Within HSE06-D3(BJ)//r²SCAN+rVV10, the etch step (*Si)SiF3 + H2O(g) → *SiH + SiF3(OH)(g) (H2O breaking the last Si-Si back bond; once the site has reacted with 2 F2) on F/Si(111) at a coverage of one F on every top-layer Si atom (lateral cell size: 1.15 nm²) (remark: r2SCAN+rVV10 missed its lab check on barriers; an adsorbed atom starts beneath the surface; other bonds change too) is found to have an activation energy from the adsorbed state of 0.50 eV, an E(TS) − E(separated reactants) of 0.19 eV and an overall activation energy (maximum energy rise from any state to any later state, desorption included) of 0.50 eV. The etch step (*O)Si(CH3)3 + HI(g) → (*O)SiI(CH3)2 + CH4(g) (HI replacing CH3) on methyl-capped low-cristobalite SiO2(101) with 2.4 trimethylsiloxyl groups and 2.4 OH per nm² (in-plane supercell area: 1.63 nm2) was studied in HSE06-D3(BJ)//r²SCAN+rVV10 (remark: r2SCAN+rVV10 missed its lab check on barriers), where its activation energy from the adsorbed state equals 1.34 eV, its energy of the transition state relative to the isolated reactants equals 1.11 eV, its reverse barrier from the adsorbed products equals 2.42 eV and its overall energy barrier, desorption included (largest energy rise from any state to any later state) equals 1.34 eV. The reaction O-H* + MoOF4 → O-MoF4(OH)* on a-HfO2 (6.7 OH/nm²) (1.19 nm² periodic slab model) was studied in r²SCAN+rVV10 (remark: this method missed its lab check on barriers; a higher saddle may lie on the way; includes a rearrangement of the surface; one patch of a glass that a learned potential made; other bonds change too; the adsorbed molecule has a nearly broken bond; the saddle may be that of another motion), where its activation barrier from the adsorbed state equals 1.37 eV. Within HSE06-D3(BJ)//r²SCAN+rVV10, the etch step (*Ge)3GeH + HCl(g) → (*Ge)3GeCl + H2(g) (HCl replacing H) on H/Ge(111) at a coverage of one H on every top-layer Ge atom (lateral cell size: 1.25 nm²) (remark: r2SCAN+rVV10 missed its lab check on barriers) is found to have an activation energy from the adsorbed state of 1.28 eV, an E(TS) − E(separated reactants) of 1.10 eV, a reverse barrier from the adsorbed products of 1.85 eV and an overall activation energy (maximum energy rise from any state to any later state, desorption included) of 1.28 eV. Within ωB97M-V//r²SCAN+rVV10, the reaction CH3* + H* → CH4(g) (recombinative desorption) at the two atoms of one dimer (Ga-CH3 and P-H) on otherwise clean GaP(001)-2×4 with mixed dimers (2.36 nm² cell) (remark: r2SCAN+rVV10 missed its lab check on barriers; a higher saddle may lie on the way; the surface rearranged as it relaxed) is found to have a forward activation energy of 1.88 eV and a reverse barrier from the adsorbed products of 1.82 eV. Within r²SCAN+rVV10, the reaction N-H* + HfCl4 → N-HfCl3* + HCl (first ligand exchange) on amorphous Si3N4 with 4.3 NH2 and 4.3 NH per nm² (1.16 nm² cell) (remark: this method missed its lab check on barriers; a lower path may exist; its edge-sharing tetrahedra may be unusually reactive; one patch of a glass that a learned potential made) is found to have an activation energy from the adsorbed state of 1.20 eV, an apparent activation energy (TS relative to the separated reactants) of -0.87 eV, a barrier for the back reaction out of an intermediate of 0.29 eV and an overall activation energy, largest rise from any state to a later one, with desorption included of 1.50 eV. Within RPBE//r²SCAN+rVV10, the etch step (*Ge)2(*GeH)SiF + HF(g) + H2O(g) → (*Ge)2SiF2 + *GeH2 + H2O(g) (HF breaking the Si-Ge dimer bond, with H2O as the proton's relay) on Si0.5Ge0.5(100)-(2×1), with one H on each dimer atom (at a site where one Si atom starts bonded to F at 1.61, Ge at 2.38, Ge at 2.39, Ge at 2.45 Å, 1.22 nm² cell) (remark: r2SCAN+rVV10 missed its lab check on barriers; a higher saddle may lie on the way; a lower path may exist; one random arrangement of the alloy; the saddle covers only a later part of the step) is found to have an activation energy from the adsorbed state of 1.18 eV and an energy of the transition state relative to the isolated reactants of 0.91 eV.